Simulation summary

The reaction O-H* + MoO2Cl2 → O-MoO2Cl* + HCl at a full inhibitor layer of 2,2,6,6-tetramethyl-3,5-heptanedione (enol) (bound by Hthd + OH* → C11H19O2* + H2O; 1.4 per nm²) on amorphous SiO2 with 4.1 OH/nm² (lateral cell area: 1.45 nm²) was studied in optB88-vdW//r2SCAN+rVV10 (remark: not checked against measurements; one patch of a glass that a learned potential made; the reference layer relaxed to a lower form; the slab has a lower form), where its transition-state energy (relative to the separated reactants) equals 0.13 eV, its activation barrier (from the adsorbed state) equals 0.81 eV, its reaction energy (from the separated reactants to the adsorbed products) equals -0.24 eV and its reaction energy (from the separated reactants to the separated products) equals 0.10 eV.
gaseous SnCl2 (name: tin dichloride) was studied in binary-encounter-Bethe (BEB) theory on Hartree-Fock orbitals with an ωB97M-V threshold (remark: not checked against measurements), where its electron-impact ionization rate coefficient (Maxwellian electrons, kT = 2 eV) equals 2.6e-16 m³/s, its electron-impact ionization rate coefficient (Maxwellian electrons, kT = 3 eV) equals 2.3e-15 m³/s, its electron-impact ionization rate coefficient (Maxwellian electrons, kT = 5 eV) equals 1.6e-14 m³/s and its electron-impact ionization rate coefficient (Maxwellian electrons, kT = 10 eV) equals 7.9e-14 m³/s.